When rhombohedral LaAlS3 (space group R-3c) (uniaxial strain ∥ [1-100]: +3%, transverse dimensions constant) is calculated with r2SCAN, the strain energy per atom is 7.005 meV per atom and the longitudinal stress in uniaxial tension (+) or compression (−) is 3.605 GPa.
We ran PET-OMat-S (machine-learned potential) on rhombohedral Ta2Mo5 (space group R-3m) (biaxially strained by +2% in the (10-10) plane) and found that its strain energy per atom is 14.19 meV per atom and its average in-plane stress (σxx + σyy)/2 (tensile > 0) is 6.835 GPa.
We ran PBEsol on rhombohedral SrBi2SnO6 (space group R3) ((10-10) biaxial strain, ε∥ = -2.4%, ε⊥ = 0) and found that its strain energy per atom is 12.39 meV per atom and its average in-plane stress (σxx + σyy)/2 (tensile > 0) is -5.259 GPa.
We ran r2SCAN on tetragonal ordered Si0.3Ge0.7 (space group I-4m2) (+0.8% [100] uniaxial strain) and found that its strain energy per atom is 0.637 meV per atom and its longitudinal stress in uniaxial tension (+) or compression (−) is 1.094 GPa.
We ran SevenNet-0 (machine-learned potential) on rhombohedral Hg2Cd3S4Te (space group R3m) (biaxially strained by +0.75% in the (10-10) plane) and found that its strain energy per atom is 0.579 meV per atom and its average in-plane stress (σxx + σyy)/2 (tensile > 0) is 0.432 GPa.
We ran MACE-MPA-0 (machine-learned potential) on cubic KNbO3 (-1% [001] uniaxial strain) and found that its strain energy per atom is 1.349 meV per atom and its longitudinal stress in uniaxial tension (+) or compression (−) is -3.285 GPa.
We ran PET-OMat-S (machine-learned potential) on monoclinic InGaB4As6 (space group Cm) (-1% [001] uniaxial strain) and found that its strain energy per atom is 0.956 meV per atom and its longitudinal stress in uniaxial tension (+) or compression (−) is -1.735 GPa.
We ran PET-OMat-S (machine-learned potential) on MgCd3Te4 (space group I-42m) (+1.5% biaxial strain in the (110) plane) and found that its strain energy per atom is 3.021 meV per atom and its average in-plane stress (σxx + σyy)/2 (tensile > 0) is 0.883 GPa.
When hexagonal ScRhGe (space group P-62m) (uniaxial strain ∥ [11-20]: +1.6%, transverse dimensions constant) is calculated with SevenNet-l3i5 (machine-learned potential), the strain energy per atom is 2.625 meV per atom and the longitudinal stress in uniaxial tension (+) or compression (−) is 3.080 GPa.
When rhombohedral Ba2BiBr (space group R-3m) (biaxially strained by -2% in the (0001) plane) is calculated with r2SCAN, the strain energy per atom is 4.600 meV per atom and the average in-plane stress (σxx + σyy)/2 (tensile > 0) is -0.817 GPa.
When rhombohedral Li4NCl (space group R-3m) (biaxially strained by -1.5% in the (10-10) plane) is calculated with WC, the strain energy per atom is 1.844 meV per atom and the average in-plane stress (σxx + σyy)/2 (tensile > 0) is -1.429 GPa.
We ran r2SCAN on monoclinic Ca2Nb2O7 (space group C2/m) ((001) biaxial strain, ε∥ = +2%, ε⊥ = 0) (remark: doubtful) and found that its strain energy per atom is 7.463 meV per atom.
We ran PET-OMAD-S (machine-learned potential) on Ag5Al4 (space group Immm) (+1.2% biaxial strain in the (010) plane) and found that its strain energy per atom is 1.456 meV per atom and its average in-plane stress (σxx + σyy)/2 (tensile > 0) is 1.161 GPa.
When monoclinic Ag2ZnSnS3Te (space group Cm) (sheared by +4.5% between the [100] and [010] axes) is calculated with MACE-MPA-0 (machine-learned potential), the strain energy per atom is 1.013 meV per atom and the τ is 0.283 GPa.
When rutile SnO2 (+0.8% [110] uniaxial strain) is calculated with PET-MAD-S 1.6 (machine-learned potential), the strain energy per atom is 0.827 meV per atom and the longitudinal stress in uniaxial tension (+) or compression (−) is 2.737 GPa.
We ran MACE-MPA-0 (machine-learned potential) on rhombohedral MoSi4C5 (space group R3m) (biaxially strained by +0.5% in the (0001) plane) and found that its strain energy per atom is 0.738 meV per atom and its average in-plane stress (σxx + σyy)/2 (tensile > 0) is 2.150 GPa.
When rhombohedral Pb4SnS5 (space group R-3m) (sheared by +6.75% between the [11-20] and [1-100] axes) is calculated with r2SCAN, the strain energy per atom is 12.74 meV per atom and the τ is 2.297 GPa.
We ran PET-OMat-S+D3(BJ) (machine-learned potential) on tetragonal Ti2Fe2Rh2GaAl (space group P-4m2) (sheared by +6.75% between the [100] and [001] axes) and found that its strain energy per atom is 21.79 meV per atom and its τ is 8.070 GPa.
We ran PET-OMat-S (machine-learned potential) on tetragonal Ru2Co11NiZn2 (space group I4/mmm) (biaxially strained by -2% in the (001) plane) and found that its strain energy per atom is 7.000 meV per atom and its average in-plane stress (σxx + σyy)/2 (tensile > 0) is -4.891 GPa.
We ran HSE06 on trigonal Na2ThSb2 (space group P-3m1) (sheared by +1.5% between the [1-100] and [11-20] axes) and found that its strain energy per atom is 0.540 meV per atom and its τ is 0.366 GPa.
We ran PET-OMat-S (machine-learned potential) on Co2Ge (space group Pnma) (+0.8% uniaxial strain along [010]) and found that its strain energy per atom is 0.522 meV per atom and its longitudinal stress in uniaxial tension (+) or compression (−) is 1.793 GPa.
We ran rigid-ion Morse (force field) on BaMg2Si2O7 (space group C2/c) (-1% uniaxial strain along [100]) and found that its strain energy per atom is 0.270 meV per atom and its longitudinal stress in uniaxial tension (+) or compression (−) is -0.653 GPa.
We ran r2SCAN on chalcopyrite CuInTe2 (biaxially strained by +1% in the (001) plane) and found that its strain energy per atom is 1.037 meV per atom and its average in-plane stress (σxx + σyy)/2 (tensile > 0) is 0.584 GPa.
We ran revTPSS on cubic Mg6SnSiNF (space group F-43m) (-2.4% [111] uniaxial strain) and found that its strain energy per atom is 3.768 meV per atom and its longitudinal stress in uniaxial tension (+) or compression (−) is -2.825 GPa.